DFT results

harmonic transition-state theory on RPBE//rev-vdW-DF2 gives the reaction step from WF6* and Si(CH3)3* to WF5* and SiF(CH3)3* on the W(110) facet (remark: the path may rise further; a lower path, on which other bonds change too, may exist; only an estimate, as no saddle converged; further bonds break past the saddle) a log10(k_rev/s⁻¹) at 300 °C, per site at unit coverages of -8.5.

ωB97M-V//r2SCAN+rVV10 gives the ligand transfer F* + BCl3 → Cl* + BFCl2, which hands Cl to the added Zn atom (originally bonded to 5 F) on ZnF2(110) with one added ZnF2 unit (1.65 nm² cell) (remark: r2SCAN+rVV10 missed its lab check on barriers) an E(TS) − E(adsorbed state) of 0.15 eV, a transition-state energy relative to the separated reactants of -1.37 eV and a reverse barrier from the adsorbed products of 0.10 eV.